r2SCAN+D3(BJ) predicts that a H_O center (site 4 of 4) in andalusite (Al₂SiO₅) (1 of 20 replaced) has a substitution energy E_sub of 7.63 eV.
BEEF-vdW gives a Zn_In center in tetragonal Ca₂Pt₃InAl₄ (P4̄m2, no. 115) (1 of 4 replaced) a DOS within ~0.4 eV of EF of 0.486 states/eV per atom.
HSE gives a cubic Ti₆In₂O(111) slab (Fm3̄m, no. 225) (slab thickness = 19.1 Å) a vacuum work function of 4.41 eV.
r2SCAN+rVV10 predicts that As substituting for Se (site 2 of 6) in MgCd2Se3 (Cm) (1 in 12) (remark: doubtful: it includes the strain energy of another functional's geometry) has a substitution energy E_sub of 2.36 eV.
HSE gives Al substituting for In (site 1 of 2) in CsInBr3 (R-3) (1 in 6) (remark: doubtful: it includes the strain energy of another functional's geometry) a substitution energy E_sub of -0.88 eV.
SevenNet-l3i5 (machine-learned potential) gives trigonal Sr₅PbTe₆ (P3̄1m, no. 162) a shear sound speed (polycrystalline) of 1.733 km s⁻¹ and a θD^el of 170.5 K.
DFT-LDA gives WAg (Cmme) (remark: doubtful: it includes the strain energy of another functional's geometry) a formation energy from the elements of 0.33 eV/atom.
mBEEF gives Ge substituting for Nb in A15 Nb3Pt (Pm-3n) (1 in 24) a DOS within ~0.4 eV of EF of 0.933 states/eV per atom.
r²SCAN gives tetragonal MnPtCu₂ (P4/mmm, no. 123) a DOS within ~0.4 eV of EF of 0.256 states/eV per atom, a degree of spin polarisation around EF of -13.07 % and a maximum atom-resolved spin moment of 4.171 Bohr magnetons.
HSE gives hexagonal ScAgSn (P6̄m2, no. 187) a calculated band gap of 0.00 eV.
rev-vdW-DF2 gives an isolated sheet of rhombohedral ScAlCl₆ (R3, no. 146) (1L nanosheet) an E_vac − E_VBM of 8.14 eV.
r²SCAN gives a Sn_Ge⁰ center in tetragonal SrNiSnGe₂ (I4mm, no. 107) (25-atom cell, μi = μi(pure element)) a defect formation energy of 0.12 eV.
HSE gives monoclinic AgZn₂AlSe₄ (Pm, no. 6) a calculated band gap of 1.12 eV.
r²SCAN gives a N_C center (site 2 of 2) in orthorhombic Si₄C₃Ge (Pmm2, no. 25) (with 8.33% nitrogen) (remark: doubtful: the cells may differ in a second way, such as a distortion that only some of them made, so their differences needn't come from the stated change) a DOS within ~0.4 eV of EF of 0.084 states/eV per atom.
r²SCAN gives a (001)-cut slab of TiZnBi (~14 Å slab cut parallel to {001} of the tetragonal parent structure, with Sb occupying the outermost Bi sites) a DOS within ~0.2 eV of EF of 0.575 states/eV per atom.
Measurements on CaO (Fm-3m) find a bulk modulus of 105.9 GPa (lime, adiabatic, ultrasonic). rigid-ion Morse (force field) gives CaO (calcium oxide) a bulk modulus B of 120 GPa.
r²SCAN predicts that an orthorhombic Rb₂GeClBr₃(100) slab (Immm, no. 71) (slab thickness = 5.2 Å) has a conduction band minimum below the vacuum level of 2.64 eV.
optB86b-vdW gives a rhombohedral InBiSe₂(112̄0) slab (R3m, no. 160) (slab thickness = 6.3 Å) a calculated Eg^dir of 0.784 eV.
r²SCAN predicts that monoclinic LaAsP (P2₁/c, no. 14) has a formation energy from the elements of -1.24 eV/atom.
HSE gives tetragonal HfGaAl (P4/nmm, no. 129) a DOS within ~0.2 eV of EF of 0.325 states/eV per atom.
OFR2 predicts that a N_O center (next to 4 Ga) in cubic MgGa₅O₈ (F4̄3m, no. 216) (with 6.25% nitrogen) has a DOS within ~0.4 eV of EF of 0.050 states/eV per atom.
r²SCAN gives a Sb_Ta center in trigonal TaSi₄C₅ (P3m1, no. 156) (1 of 4 replaced) a DOS within ~0.4 eV of EF of 0.181 states/eV per atom.
r²SCAN predicts that a (001)-cut slab of ZrPdIn₂ (thickness: approx. 10 Å, indexing: ordered cell, substitution: Tl for outermost In) has a DOS within ~0.2 eV of EF of 0.530 states/eV per atom.
DFT-LDA predicts that trigonal HfSi₂C₃ (P3m1, no. 156) has a calculated largest spacing between adjacent energy levels near the Fermi level of 0.881 eV and a calculated HOMO-LUMO gap of 0.881 eV.